First-principles data

monoclinic ZrO2 (space group P21/c), Te on O's site, charge +1, spin 1/2, on the O site with 3 Zr at a mean 2.09 Å, about C1 symmetry, nucleus: Te with 2 O at 2.40 to 2.64 Å and 4 Zr at 2.60 to 2.96 Å, part of the defect and with the most spin
functional: HSE06
remark: this charge is never the stable one; the isotropic part lacks core polarization; in a test radical the isotropic part was over 25% off the all-electron value
principal ¹²⁵Te hyperfine value (smallest in size): 503 MHz
principal ¹²⁵Te hyperfine value (middle in size): 529 MHz
principal ¹²⁵Te hyperfine value (largest in size): -1585 MHz

zinc-blende GaP (space group F-43m), Si on Ga's site next to Te on P's site, charge +1, spin 1/2, about C3v symmetry, nucleus: Te with 3 Ga at 2.64 Å and 1 Si at 2.87 Å, part of the defect, 2.87 Å from the atom with the most spin
functional: HSE06
remark: this charge is never the stable one; the isotropic part lacks core polarization; in a test radical the isotropic part was over 25% off the all-electron value
principal ¹²⁵Te hyperfine value (smallest in size): -1182 MHz
principal ¹²⁵Te hyperfine value (middle in size): -1182 MHz
principal ¹²⁵Te hyperfine value (largest in size): -1263 MHz